DFT results

MoC (molybdenum monocarbide) [P-6m2, no. 187], Cd in solid solution, rich limits set by the pure elements or spontaneous vacancies, ignoring other compounds by r2SCAN meta-GGA (remark: this method missed its lab check; this route is in doubt) -> activation energy for C-vacancy-mediated diffusion at equilibrium under Mo-rich conditions, referenced to the most stable site 7.55 eV, C-rich equilibrium activation enthalpy of diffusion via V_C, with its most stable site as the zero of energy 8.84 eV